{"compound": "Bi₂CdSn", "space_group": "Fm3̄m, no. 225", "system": "under an applied pressure of 1.5 GPa", "method": "DFT-PBEsol", "cell volume per atom [Å³/atom]": 26.8}
{"compound": "cubic potassium metaniobate", "system": "+1% [001] uniaxial strain", "observed": "unstrained KNbO3 (Amm2): refractive index 2.3", "method": "DFT-HSE06", "strong-absorption onset (α = 10 μm⁻¹) [eV]": 3.700, "R at 589 nm [%]": 15.16, "refractive index at a wavelength of 589 nm": 2.275, "extinction coefficient k at 589 nm": 0.000, "refractive index at a wavelength of 193 nm": 2.140}
{"compound": "SnIrSSe3", "space_group": "Pm", "method": "r²SCAN+rVV10", "cell volume per atom [Å³/atom]": 21.5}
{"compound": "FePd₄Sc₅", "space_group": "P4/mmm, no. 123", "method": "SevenNet-l3i5 (machine-learned potential)", "ΔHf [eV atom⁻¹]": -0.77}